Computed values

r2SCAN on r2SCAN+rVV10 geometries gives a C atom (bonded to 2 H, O and C; one of 4 alike) of intact adsorbed Si(OEt)4 on bare Al(111) surface (adsorbed at an areal density of 0.91/nm²) a ground-state q$_{Bader}$(C) of 0.50 e and a CLS_max − CLS_min for C 1s over like atoms (initial state) of 0.27 eV. HSE06 on r2SCAN geometries predicts that an O atom (bonded to 1 Ga and 3 Zn; 2.74 Å from the defect) at an O vacancy holding two H (charge +2; as one H on metal and a hydroxyl; the missing O was bonded to 2 Ga and 1 Zn; nearest metals Ga at 1.7 Å, Zn at 2.0 Å, Ga at 2.9 Å, Zn at 3.0 Å and Ga at 3.3 Å) in Ga-Zn-O in the amorphous phase (Ga:Zn at. ratio 1:5) (remark: such values missed their lab check; a learned potential made the glass) has a ¹⁷O C_Q of 2.57 MHz. r2SCAN+rVV10 gives one triplet O2 molecule in amorphous MgSiO3 (at one cell's bottleneck, in a ring of 2 Mg, 4 Si and 6 O atoms, centred 1.97 Å from the nearest atom of the undisturbed glass, closest contact O to O 2.25 Å) (remark: a learned potential made the glass; bonds of the glass change; the search can miss sites where the gas takes an electron or reacts; a lower path may be missing) a jump length across the barrier of 3.8 Å, a maximum displacement of any glass atom between the initial and final states of the hop of 0.5 Å, an activation energy for that single hop out of the shallower well (coarser computational settings) of 0.45 eV and an activation energy for that single hop out of the deeper well (coarser computational settings) of 1.55 eV. r2SCAN+rVV10 gives one adsorbed Al atom on a (111)-oriented Ag substrate compressed by 1.5% along both in-plane directions a d$_{min}$(adatom–Ag) at the saddle point of the lowest-energy hopping path of 2.53 Å, a saddle-point height over the outermost atom of the clean surface, lowest-energy hopping path of 1.97 Å, a q$_{Bader}$ at the saddle point of the easiest hop of 0.74 e and a magnitude of the adatom's Hirshfeld magnetic moment (spin only) at the easiest hop's transition state of 0.00 μ_B. r2SCAN+rVV10 gives a single Y adatom on graphene a minimum adatom–C distance in the ground-state adsorption geometry of 2.58 Å, a h$_{ad}$ at the global-minimum site (zero at the clean surface's outermost atom) of 2.13 Å, a Bader charge at the preferred adsorption site of 0.99 e and an abs(m$_{s}$) of the adatom from Hirshfeld partitioning, lowest-energy adsorption site of 1.48 μ_B. r2SCAN+rVV10 + spin-orbit coupling predicts that an adatom of W on free-standing monolayer WSe2 (2H) under 4% biaxial tension (remark: the adatom has sunk in, nearly as a split interstitial; the same atoms are lower as another defect; such values missed their lab check) has a (1+/0) CTL above the VBM of -0.12 eV, a (1+/0) CTL below the CBM of 1.08 eV and an absolute (+1/0) transition level (vacuum level = 0) of -5.38 eV. hybrid DFT (HSE06) predicts that the fluorine–germanium complex (F$_{\mathrm{N}}$–Ge$_{\mathrm{Ga}}$) in wurtzite GaN (P6$_{3}$mc, No. 186) (ground-state configuration in each charge state) (remark: the pair may not be bound; not checked against measurements) has a formation energy change ΔE$_{form}$ at the VBM for defect charge +3 and a -1.5% hydrostatic change in cell volume of 162 meV, a formation energy change ΔE$_{form}$ at the VBM for defect charge +3 and a +1.5% hydrostatic change in cell volume of -162 meV, a change in defect formation energy at -2% biaxial strain in the (001) plane for charge state +3, with the Fermi level at the VBM of 528 meV, a change in defect formation energy at +2% biaxial strain in the (001) plane for charge state +3, with the Fermi level at the VBM of -144 meV, a ΔE$_{form}$ (-1% strain, uniaxial stress ∥ [100], q = +3, E$_{F}$ at VBM, most stable orientation) of 197 meV and a ΔE$_{form}$ (+1% strain, uniaxial stress ∥ [100], q = +3, E$_{F}$ at VBM, most stable orientation) of 11 meV. TASK predicts that interstitial In near the interface of amorphous SiO2 on amorphous InGaZnO4 (model 2) (5.1 Å into the amorphous InGaZnO4 from interface 1, bonded to 5 O at charge +3) (remark: one site in one model; shallow levels aren't counted; includes a wider rearrangement of the stack; the defect moves or rebonds away from this site) has a charge state stable throughout the band gap of amorphous InGaZnO$_{4}$ of 3 e. hybrid DFT (HSE06) predicts that a Ga atom (bonded to 4 N at 1.95 to 1.96 Å; 3.4 Å from the defect's centre; 4.2 Å into the Al0.25Ga0.75N from the interface at the Ga face (0001) of GaN) (the higher in binding energy of 2 such) at interstitial H (charge +1; 5.3 Å into the Al0.25Ga0.75N from the interface at the Ga face (0001) of GaN) in a stack of fully strained Al$_{0.25}$Ga$_{0.75}$N epilayer on GaN(0001) (remark: one small model of the interface; the alloy is an ordered stand-in) has a ground-state Ga partial charge from intrinsic atomic orbitals of 0.86 e. B3LYP-D4/C-PCM with no outer waters predicts that the monoanion [Ta(C$_{4}$H$_{3}$O$_{5}$)(OH)$_{3}$]⁻ in water solution (distorted octahedral, singlet, ligand bound by 1 alcohol O and 2 carboxyl O; ligand, in any protonation state: L-malate) has a bond length between Ta and the ligand's alcohol O of 1.970 Å, a d$_{min}$(Ta–O_carboxyl) of 2.138 Å, a Ta–O(ligand carboxyl) bond length (max.) of 2.156 Å, a shortest Ta–O(hydroxo) bond distance of 1.929 Å and a largest Ta–O(hydroxido) bond distance of 1.938 Å. DD-PBE0 on r2SCAN geometries predicts that an extra Ag atom in amorphous HfO2 (charge 0, mean over cells' lowest sites) (remark: not checked against measurements; a learned potential made the glass; an electronic state is unsure; the glass settled further in some cells) has an E$_{sol}$ vs. isolated Ag atom of 0.25 eV. hybrid DFT (HSE06) gives Sb on Zn's site in Zn4SeS3 (P-43m) (an ordered alloy, with the pure elements as reservoirs) (remark: not checked against measurements) an E$_{form}$ (E$_{F}$ at midgap) of 3.27 eV, a stable charge state q at midgap E$_{F}$ of 1 e, an E$_{form}$ at the VBM (q = +3) of 1.23 eV, an E$_{form}$ at the VBM (q = +2) of 1.37 eV, an E$_{form}$ at the VBM (q = +1) of 1.75 eV and an E$_{form}$ at the VBM (q = 0) of 3.87 eV.